Q: What does DFT-r2SCAN give for Mn$_{3}$FeO$_{8}$ (P6$_{3}$mc)?
A: The T$_{CW}$ is -227 K.

Q: What does DFT-r2SCAN give for TaCoRh$_{2}$ (P4/mmm)?
A: The T$_{CW}$ is 412 K.

Q: What does DFT-r2SCAN give for Zr$_{6}$InGa$_{3}$ (Cmcm)?
A: The T$_{CW}$ is 8.8 K and the slowest spin-wave velocity v$_{sw}$ is 31 km/s.

Task: estimate the DFT-r2SCAN result for Ba$_{2}$IrO$_{4}$ (I4/mmm).
Answer: T$_{CW}$ 238 K

Q: What does DFT-r2SCAN give for ScCoPdZn (F$\bar{4}$3m)?
A: The T$_{CW}$ is -68 K.

Task: estimate the DFT-r2SCAN result for FeNiP (I$\bar{4}$m2).
Answer: T$_{CW}$ -474 K and slowest spin-wave velocity v$_{sw}$ 49 km/s

Q: What does r2SCAN+U give for EuCuGa$_{3}$ (I4mm)?
A: The T$_{CW}$ is -31 K.

Task: estimate the r2SCAN+U result for EuMgPd (Pnma).
Answer: T$_{CW}$ 7.8 K